compound  symmetry  case  theory  remark  result  measured
Pt2Te  P63/mmc  -  DFT-LDA  -  density of states within about 0.2 eV of the Fermi energy 0.481 states/eV per atom  -
Ca6SnSiO2  P4/mmm  +2.4% biaxial strain in the (110) plane  SOGGA11  -  calculated lowest direct band-gap energy E_dir 0.257 eV  -
Ni3Au2CuSn2  Pm  +2.4% uniaxial strain along [100], other dimensions held  optPBE-vdW  -  calculated energy gap 0.0 eV  -
CoSCl  C2/m  -  rev-vdW-DF2  -  avg. NN distance at the Co site (8 neighbors) 2.512 Å  -
Fe2Pd2Ni5  #12  +1.5% biaxial strain in the (010) plane  SevenNet-l3i5 (machine-learned potential)  -  elastic strain energy 2.647 meV/atom; avg. in-plane stress (+ = tension) 2.270 GPa  -
Al3VO7  #160  -  DFT (PBEsol)  -  atomic volume 11 Å3/atom  -
NdHI2  R3m  on the lattice of LaHI2  HSE06+D3(BJ)  -  net magnetization 0.8 μ_B/atom  -
TaVS2Se2  #160  -  optB88-vdW  -  net magnetization 0.1 μ_B/atom  -
SrLi6F8  #148  -  PET-MAD-S 1.6 (machine-learned potential)  -  lowest zone-center optical phonon frequency (negative if imaginary) 132.9 1/cm  -
GaBN2  #187  at 2 GPa  r2SCAN+D3(BJ)  -  electron effective mass m* 0.51 m_0  -
V2CO  P63/mmc  -  PBEsol+DMFT  -  largest paramagnetic-state d-shell local moment at long times 0.194 μB; largest equal-time local magnetic moment of any d shell 1.764 μB; mass enhancement factor 1.333  -
ordered In0.5Al0.5Te  #140  -  PET-OMAD-S (machine-learned potential)  -  E_f -0.3 eV atom⁻¹  -
Ir3Ni2Cu  #156  -  PET-OMat-S (machine-learned potential)  -  atomic volume 13 Å3/atom  -
Rh8Co  #139  at 8 GPa  DFT (PBEsol)  -  a 7.897 Å; length of lattice vector c 3.720 Å; crystallographic density Dx 12.63 g/cm³; mean distance to the closest neighbouring atom 2.608 Å; distance from cobalt to the closest atom in its first coordination shell 2.614 Å; largest Co–ligand distance in the first coordination shell 2.616 Å  -
In2CoAu3Sn3  #156  -  HSE06 hybrid DFT  not the ground state  atomic volume 23 Å3/atom  -
ZnMoO3  #148  -  DFT (PBEsol)  -  crystallographic density Dx 6.576 g/cm³; mean distance to the closest neighbouring atom 1.984 Å; a 4.894 Å; length of lattice vector c 15.29 Å; avg. NN distance at the Mo site (6 neighbors) 2.030 Å  -
platinum  -  -  EAM (force field)  -  G_VRH 62.13 GPa; VRH-averaged elastic modulus E 173.6 GPa; elastic modulus C11 341.8 GPa; elastic modulus C12 250.0 GPa; elastic modulus C44 76.08 GPa; Hill-averaged Poisson ratio 0.397  shear modulus 60.9 GPa (fcc, 298 K, annealed), Young's modulus 170 GPa (fcc), C11 346.7 GPa (single crystal, 300 K), C12 250.7 GPa (single crystal, 300 K), C44 76.5 GPa (single crystal, 300 K), Poisson's ratio 0.38 (fcc, commercial purity)
SrTiPb2O6  #216  -  EV93  -  electron effective mass m* 0.37 m_0  -
B2 CoGa  Pm-3m  -  PBEsol+DMFT  -  largest paramagnetic-state d-shell local moment at long times 0.204 μB; largest equal-time local magnetic moment of any d shell 1.371 μB; mass enhancement factor 1.484  -
PtFe2Ni5  Cmmm  -  PET-OMat-S (machine-learned potential)  -  lowest zone-center optical phonon frequency (negative if imaginary) 104.7 1/cm  -
Rb2RuF6  #164  -  DFT (PBEsol)  -  atomic volume 16 Å3/atom  -
ScPd2  #227  -  PET-OMat-S (machine-learned potential)  -  E_f -0.7 eV atom⁻¹  -
Al3Sc2In2N7  #139  +1.5% biaxial strain in the (001) plane  r2SCAN meta-GGA  -  calculated energy gap 1.1 eV  -
Bi3GaS3Te3  Pm  -  rev-vdW-DF2  -  atomic volume 30 Å3/atom  -